Calculated properties

PBE predicts that TlGaSeTe [#69] (uniaxial strain ε = -1% along [100]) has a CBM effective mass of 0.43 m_e.
PBEsol gives a 2D sheet of Ge2SbScSe5 (in-plane strain: -2%, biaxial) (remark: doubtful) a CBM effective mass of 0.74 m_e.
EAM (force field) gives Fe2Co5Ni [#123] a volume of 11 A^3/atom.
PBE predicts that Ge4S2SeTe [I-4m2] has a volume of 23 A^3/atom.